First-principles data

Compound  Space group  System  Method  Remark  E_f [eV]
Mo2S3Se  Pmm2  V_{S}[0] (site 2 of 3), 24-atom cell, from the pure elements  DFT-LDA  doubtful: it includes the strain energy of another functional's geometry  3.66
InGaPAs  R3m  V_{P}[0], 28-atom cell, from the pure elements  SevenNet-0+D3(BJ) (machine-learned potential)  -  1.55
CdZnO2  R3m  V_{O}[0] (next to 3 Cd and 1 Zn), 28-atom cell, from the pure elements  DFT (PBE)  doubtful: it includes the strain energy of another functional's geometry  1.68
InGa5As2Sb4  P1  As_{Sb}[0] (site 1 of 4), 24-atom cell, from the pure elements  DFT (PBEsol)  doubtful: it includes the strain energy of another functional's geometry  -0.07
CsCu2I3  Cmcm  neutral I vacancy (4-fold site), 24-atom cell, from the pure elements  DFT (PBE)  -  2.20
NbTi3O8  P2/m  neutral O vacancy (site 3 of 4), 24-atom cell, from the pure elements  DFT-LDA  doubtful: it includes the strain energy of another functional's geometry  6.05
Mg3ZnN  R-3m  neutral N vacancy, 40-atom cell, from the pure elements  PET-OMAD-S (machine-learned potential)  -  1.30
CdZn3S4  P3m1  Cd_{Zn}[0] (site 1 of 3), 32-atom cell, from the pure elements  DFT (PBE)  doubtful: it includes the strain energy of another functional's geometry  0.69
Co3NiSi8  I4/mmm  V_{Co}[0] (site 1 of 2), 24-atom cell, from the pure elements  DFT (PBE)  -  2.63
WMo2S3Se3  Cm  Cu_{i}[0], 27-atom cell, from the pure elements  optB88-vdW  doubtful: it includes the strain energy of another functional's geometry  2.17
PtCuAl4  I422  V_{Cu}[0], 24-atom cell, from the pure elements  DFT (PBEsol)  -  1.07
LaAlO3  Imma  V_{O}[0] (site 1 of 2), 40-atom cell, from the pure elements  DFT (r2SCAN)  doubtful: it includes the strain energy of another functional's geometry  6.87
MgSnN2  P-6m2  neutral Sn vacancy, 32-atom cell, from the pure elements  DFT-LDA  doubtful: it includes the strain energy of another functional's geometry  6.82
InGaO3  R3c  V_{Ga}[0], 40-atom cell, from the pure elements  SevenNet-0 (machine-learned potential)  -  8.20
In3GaN4  P3m1  V_{Ga}[0], 32-atom cell, from the pure elements  DFT (PBE)  -  6.00
CaCu5  P6/mmm  Cu_{i}[0], 36-atom cell, Cu-rich  PET-MAD-S 1.6 (machine-learned potential)  -  1.27